fluorinated silicate glass (SiOF) containing 7 at.% F (Si$_{36}$F$_8$O$_{68}$ cell), one He atom by r2SCAN on r2SCAN+rVV10 geometries (remark: not checked against measurements; the glass is a bond-switching model) => solution energy at the lowest site (from the free gas, negative if bound, median over 5 cells) -0.01 eV
bare ruthenium(0001), MoO2Cl2 adsorbed on a full inhibitor layer of acetylacetone (enol) (bound by Hacac → C5H7O2* + ½ H2; 2.5 per nm²), less one molecule per cell,, 1.57 nm² cell, gas at 10 Pa by transition-state theory on optB88-vdW//r2SCAN+rVV10 (remark: not checked against measurements; with estimated vibrations) => log10 of the equilibrium fractional coverage by the intact molecule, ignoring reactions (400 °C) 0.0